At the r²SCAN level, a sheet of Li2IrCl6 in R-3 (2 layers) shows a work function φ of 7.16 eV.
According to rev-vdW-DF2, B6Sr in Pm-3m has a calculated energy gap between occupied and unoccupied states of 0.000 eV.
According to evGW0@r2SCAN, Ca2O4Sn in Pbam has a calculated widest gap in the density of states around E_F of 4.955 eV and a calculated energy gap between occupied and unoccupied states of 4.955 eV. In experiments on it, the band gap is 5.05 eV.
According to PET-MAD-S 1.6 (machine-learned potential), a (100)-oriented surface of CuNbPtRh in I-4m2 (slab thickness = 3.9 Å) has a surface energy per unit area of 2.43 J/m^2.
According to HSE06, the neutral V_Ti defect in InNbTi2 in P4/mmm (32-atom cell, chemical potentials of the pure elements) (remark: doubtful: it includes the strain energy of another functional's geometry) has a formation energy E_f of 2.74 eV.
According to HISS, AlPS4 in C2/m has a calculated widest gap in the density of states around E_F of 3.531 eV and a calculated energy gap between occupied and unoccupied states of 3.531 eV.
At the optPBE-vdW level, the neutral V_Ti defect (site 2 of 3) in Pt3Ti4 in R-3 (28-atom supercell) shows a density of states within about 0.4 eV of the Fermi energy of 1.012 states/eV per atom.
According to MACE-MPA-0+D3(BJ) (machine-learned potential), In3Si3PTe8 in C2/m (far pair) has a pair binding energy (negative = bound) of -0.004 eV.
According to r2SCAN+rVV10, Ge6Se7Sn2Te in Pm has an a-axis length of 9.152 Å, a b-axis length of 3.920 Å and a lattice constant c of 11.26 Å.
At the mBEEF level, a neutral Cu interstitial in Au8CuIn2 in Immm (33-atom cell) shows a density of states within about 0.4 eV of the Fermi energy of 0.309 states/eV per atom.
At the r2SCAN+SOC level, C2Hf2NTa in P3m1 shows a density of states within about 0.2 eV of the Fermi energy of 0.248 states/eV per atom.
At the r2SCAN+D3(BJ) level, the Hg_Cd defect in Br6Cd2Sn in C2/m (1 of 8 replaced) shows an energy of substitution of 1.58 eV.
According to HISS, the (11-20) surface of ZrNb3C3 in R3m (6.3 Å film) (remark: doubtful: it includes the strain energy of another functional's geometry) has a surface energy per unit area of 3.19 J/m^2.
At the HISS level, a (11-20)-oriented surface of N2SeTh2 in P-3m1 (slab thickness = 6.0 Å) shows a calculated minimum direct band gap of 2.579 eV.
At the PBEsol level, the neutral C_i defect in C2SiTaTi2 in P-3m1 (48-atom supercell) shows a density of states within about 0.4 eV of the Fermi energy of 0.277 states/eV per atom.
According to PET-OMat-S (machine-learned potential), TaCrP in P-62m has a G_Hill of 128.3 GPa, an E_Hill of 327.2 GPa, a stiffness matrix element C11 of 425.3 GPa, a stiffness matrix element C12 of 134.2 GPa, a stiffness matrix element C13 of 183.6 GPa and a stiffness matrix element C33 of 337.3 GPa.
At the PET-MAD-S 1.6 (machine-learned potential) level, the neutral Te_Se defect (site 2 of 5) in Hf4SSe5Te2 in P3m1 (36-atom cell, chemical potentials of the pure elements) (remark: doubtful: it includes the strain energy of another functional's geometry) shows a formation energy E_f of 0.93 eV.
According to r2SCAN+D4, the P_Se defect (site 1 of 4) in GaIn3Se4 in P-6m2 (1 of 24 replaced) has an energy of substitution of 1.49 eV.
At the MACE-MPA-0 (machine-learned potential) level, FeGe2Y in R-3m (remark: not the ground state) shows a volume of 17.9 Å³ per atom.
According to PBEsol+D3, a (100)-oriented surface of AlInSb2 in P-4m2 (slab thickness = 6.7 Å) (remark: doubtful: it includes the strain energy of another functional's geometry) has a surface energy per unit area of 0.71 J/m^2.
According to HSE06, the neutral V_Nb defect (site 1 of 2) in N4Nb3Zr in P-6m2 (32-atom cell, chemical potentials of the pure elements) (remark: doubtful: it includes the strain energy of another functional's geometry) has a formation energy E_f of 3.54 eV.
At the PBEsol level, a (110)-oriented slab of IrMo (thickness ≈ 10 Å, indexed as {100} in the underlying cubic cell, Rh substituted for the outermost Ir) shows a work function φ of 4.50 eV.
At the r2SCAN0 level, the Sb_S defect (site 1 of 2) in GaO2PS2 in P1 (1 of 12 replaced) shows a calculated widest gap in the density of states around E_F of 2.859 eV, a calculated energy gap between occupied and unoccupied states of 2.859 eV, a net magnetic moment of the simulation cell (spin only) of 1 Bohr magnetons and a max. atomic spin moment m_s of 0.568 Bohr magnetons.
According to r²SCAN, the Bi_Ge defect in AuBaGe2In in I4mm (1 of 10 replaced) has a density of states within about 0.4 eV of the Fermi energy of 0.341 states/eV per atom.